Simulation summary

Within ωB97M-V/SMD//B3LYP-D4, the wet-etch step in which aqueous OH⁻ cleaves the SiC or SiCO model cluster Si(OH)F2-CH2SiH3 at the Si-C bond (3 additional explicit H₂O, etchant at 1 mol L⁻¹, associative reaction path) (remark: this method missed its lab check) is found to have a Gibbs energy barrier at 25 °C (largest rise from the reactants or any minimum reached first) of 127.6 kJ/mol, a log10 of the Eyring rate per bond in s⁻¹ (25 °C, 1 mol/L of etchant) of -9.6 and a log10 of the second-order Eyring rate constant per bond in L mol⁻¹ s⁻¹ (25 °C, dilute limit) of -2.9.
the aqueous cleavage of the Si-N bond of SiF3-NHSiH3 (a cluster model of silicon nitride) by water (helped by acetic acid) (microsolvated by 3 extra waters, 1 mol/L etchant, associative route, not the most favorable path found) was studied in PBE0-D3(BJ)/SMD//B3LYP-D4 (remark: this method missed its lab check; rough, as a constrained structure stands in for a saddle; ωB97M-V's Si-N barriers are far below those from measured etch rates), where its Gibbs energy barrier at 25 °C (largest rise from the reactants or any minimum reached first) equals 27.6 kJ/mol.
the cleavage of the Si–O bond by aqueous OH⁻ in the Si(OH)3-OSiF3 cluster model of SiO2 (microsolvated by 3 extra waters, 1 mol/L etchant, associative route, not the most favorable path found) was studied in PBE0-D3(BJ)/SMD//B3LYP-D4 (remark: this method missed its lab check), where its Gibbs energy barrier at 25 °C (largest rise from the reactants or any minimum reached first) equals 67.5 kJ/mol.
Within ωB97M-V/SMD//B3LYP-D4, In(OH)2(H2O)–OIn(OH)2(H2O) + H2O (aqueous In–O cleavage, In2O3 cluster model) (hydrolysis in pure water, 3 additional explicit water molecules) (remark: this method missed its lab check; the metal has fewer neighbors than in many solids, so may react far more easily than its film; the metal may hold too few waters; ωB97M-V's barriers on metals are below measured ones; forms with a further bridge, which can be much lower, were left out) is found to have a Gibbs energy barrier at 25 °C (largest rise from the reactants or any minimum reached first) of 41.7 kJ/mol and a log10 of the Eyring rate per bond in s⁻¹ (25 °C, in pure water) of 5.5.
the aqueous cleavage of the Si-O bond of Si(OH)3-OSiH3 (a cluster model of SiO2) by F⁻ (3 further explicit waters, etchant at 1 mol/L, associative path) was studied in r2SCAN-D4/SMD//B3LYP-D4 (remark: this method missed its lab check), where its Gibbs energy barrier at 25 °C (largest rise from the reactants or any minimum reached first) equals 48.9 kJ/mol and its log10 of the Eyring rate per bond in s⁻¹ (25 °C, 1 mol/L of etchant) equals 4.2.
Within DLPNO-CCSD(T)/CBS//B3LYP-D4 plus ωB97M-V/SMD solvation, the aqueous cleavage of the Si-N bond of SiF3-NHSiH3 (a cluster model of silicon nitride) by HF2⁻ (3 further explicit waters, etchant at 1 mol/L, an alternative to the lowest path found, associative path) (remark: this method missed its lab check; the vibrations don't confirm a saddle; ωB97M-V's Si-N barriers are far below those from measured etch rates) is found to have a Gibbs energy barrier at 25 °C (largest rise from the reactants or any minimum reached first) of 26.6 kJ/mol.
the aqueous cleavage of the Si-F bond of Si(OSiH3)2(OH)-F (a cluster model of fluorinated SiO2) by water (alternative associative route rather than the lowest found, in neat water with 3 additional explicit waters) was studied in r2SCAN-D4/SMD//B3LYP-D4 (remark: this method missed its lab check), where its Gibbs energy barrier at 25 °C (largest rise from the reactants or any minimum reached first) equals 63.5 kJ/mol.
Ga–O bond cleavage in Ga(OH)2(H2O)-OGa(OH)2(H2O) (a cluster model of Ga2O3) by NH3 in aqueous solution (extra explicit waters: 3, etchant: 1 M, path: new group binds to the metal first) was studied in r2SCAN-D4/SMD//B3LYP-D4 (remark: this method missed its lab check; the metal has fewer neighbors than in many solids, so may react far more easily than its film; the metal may hold too few waters; ωB97M-V's barriers on metals are below measured ones; forms with a further bridge, which can be much lower, were left out), where its Gibbs energy barrier at 25 °C (largest rise from the reactants or any minimum reached first) equals 39.8 kJ/mol and its log10 of the Eyring rate per bond in s⁻¹ (25 °C, 1 mol/L of etchant) equals 5.8.
the aqueous cleavage of the Si-O bond of Si(OSi(OH)3)(OH)2-OSi(OH)3 (a cluster model of SiO2) by H3PO4 (3 further explicit waters, etchant at 1 mol/L, an alternative to the lowest path found, associative path) was studied in ωB97M-V/C-PCM//B3LYP-D4 (remark: this method missed its lab check), where its Gibbs energy barrier at 25 °C (largest rise from the reactants or any minimum reached first) equals 69.2 kJ/mol.
the aqueous oxidation of the Si-Si bond of SiH3-SiH3 (a cluster model of silicon) by H2O2 with NH3 (3 further explicit waters, etchant at 1 mol/L, its parts already together, an alternative to the lowest path found, multistep oxidation) was studied in LC-ωPBE-D3(BJ)/SMD//B3LYP-D4 (remark: this method missed its lab check), where its Gibbs energy barrier at 25 °C (largest rise from the reactants or any minimum reached first) equals 115.5 kJ/mol.
Ga–P bond cleavage in Ga(OH)2(H2O)-PH2 (a cluster model of GaP) by HCl in aqueous solution (via initial addition of the incoming ligand to the metal, 1 M etchant as a preformed complex, 3 added explicit waters) was studied in LC-ωPBE-D3(BJ)/SMD//B3LYP-D4 (remark: this method missed its lab check; the metal has fewer neighbors than in many solids, so may react far more easily than its film; the metal may hold too few waters; ωB97M-V's barriers on metals are below measured ones), where its Gibbs energy barrier at 25 °C (largest rise from the reactants or any minimum reached first) equals 61.2 kJ/mol and its log10 of the Eyring rate per bond in s⁻¹ (25 °C, 1 mol/L of preassociated etchant) equals 2.1.
Within r2SCAN-D4/SMD//B3LYP-D4, the hydrolytic splitting of the silicon–oxygen bond of Si(OH)3-OH with water as solvent (in neat water with 3 additional explicit waters, associative route) (remark: this method missed its lab check) is found to have a Gibbs energy barrier at 25 °C (largest rise from the reactants or any minimum reached first) of 80.0 kJ/mol and a log10 of the Eyring rate per bond in s⁻¹ (25 °C, in pure water) of -1.2.